Calculations on Bi₂ILuO₄ [P4/mmm] (temperature: 300) with Boltzmann equation in PET-MAD, on a structure that the potential relaxed and DFT didn't yield a fractional contribution of the wave-like channel to κ_ph at room temperature from the BTE using a machine-learning potential (MLP) of 6 %, a fractional four-phonon scattering rate Γ_4/Γ_tot of heat-carrying phonons at room temperature from the Boltzmann transport equation (BTE) using an ML interatomic potential of 8 % and a phonon MFP at 50% of cumulative κ_L at room temperature from the Boltzmann transport equation with an MLIP of 13.0 nm.
Calculations on Br₂CaI₄Zr₂ [P-3m1] (temperature: 300) with Boltzmann equation in PET-MAD, on a structure that the potential relaxed and DFT didn't yield a fractional contribution of the wave-like channel to κ_ph at room temperature from the BTE using a machine-learning potential (MLP) of 1 %, a fractional four-phonon scattering rate Γ_4/Γ_tot of heat-carrying phonons at room temperature from the Boltzmann transport equation (BTE) using an ML interatomic potential of 7 % and a phonon MFP at 50% of cumulative κ_L at room temperature from the Boltzmann transport equation with an MLIP of 57.2 nm.